Computed values

At the DFT (r2SCAN) level, MoInO4F (#12) shows a calculated minimum direct energy gap of 4.491 eV. At the DD-PBE0 level, In2Si2O7 (#12) (-2% uniaxial strain along [001]) shows a calculated minimum direct energy gap of 6.179 eV. At the HSEsol level, ordered In0.25Ga0.25Al0.5P (#38) (+1% biaxial strain in the (001) plane, other dimensions held) shows a calculated minimum direct energy gap of 2.067 eV. At the hybrid DFT (HSE06) level, SO2 (Ama2) shows a calculated minimum direct energy gap of 6.371 eV. According to GW (G0W0 from r2SCAN), ordered CaIn1.5Ga0.5Te4 (#6) has a calculated minimum direct energy gap of 1.956 eV. At the DFT (r2SCAN) level, Mo3WO12 (Cm) (-1.2% biaxial strain in the (001) plane) shows a calculated minimum direct energy gap of 1.267 eV. According to DD-RSH-CAM, MoCa3O6 (#12) has a calculated minimum direct energy gap of 4.846 eV. According to DD-PBE0, Na2Hf2O5 (C2/m) has a calculated minimum direct energy gap of 6.639 eV. According to DFT (r2SCAN), ordered Sn0.5Ge0.5S0.5Te0.5 (#160) has a calculated minimum direct energy gap of 0.601 eV. At the r2SCAN+rVV10 level, CaMgIn2I6 (Pm) shows a calculated minimum direct energy gap of 3.042 eV. At the hybrid DFT (HSE06) level, Al6As5Sb (#156) (-3% biaxial strain in the (0001) plane) shows a calculated minimum direct energy gap of 1.502 eV. At the DFT-PBEsol level, PtSeS (#10) shows a calculated minimum direct energy gap of 0.678 eV. At the DFT (LDA) level, ordered HgTeSe1.5S0.5 (#8) (-0.75% biaxial strain in the (001) plane) shows a calculated minimum direct energy gap of 0.512 eV. According to DD-r2SCANH, Mg4KSb3 (#166) (+1% biaxial strain in the (0001) plane) has a calculated minimum direct energy gap of 1.669 eV. According to DD-PBE0, SnS2 (#137) has a calculated minimum direct energy gap of 2.115 eV. When SnS2 (CdI2 type, P-3m1) is measured, the smallest direct gap is 2.88 eV (single crystal, forbidden direct transitions, optical absorption). At the revM06 level, AlGaBP3 (#44) (on the lattice of GaAlBAs3) shows a calculated minimum direct energy gap of 3.182 eV.